Simulation summary

strontium-doped Hf0.5Zr0.5O2, monoclinic P21/c polymorph, 3.12% cation-site substitution, 1.56% of O sites vacant as compensation, -1% biaxial strain relative to the polar phase's (001) plane, lowest-energy orientation for this phase, one Zr16Hf15SrO63 SQS cell; DFT-PBEsol (remark: not checked against measurements); pseudocubic lattice parameter, shortest axis: 4.990 angstrom; intermediate pseudo-cubic cell parameter: 5.200 angstrom; longest pseudocubic lattice parameter: 5.327 angstrom
HfO2 in the tetragonal P42/nmc phase with 6.25% yttrium and 6.25% niobium substitution on the cation sublattice, -2% biaxial strain relative to the polar phase's (001) plane, lowest-energy orientation for this phase, one Hf28Y2Nb2O64 SQS cell; DFT-PBEsol (remark: not checked against measurements; the tetragonal cell is distorted, and is tetragonal only on average); pseudocubic lattice parameter, shortest axis: 4.929 angstrom; intermediate pseudo-cubic cell parameter: 5.131 angstrom; longest pseudocubic lattice parameter: 5.249 angstrom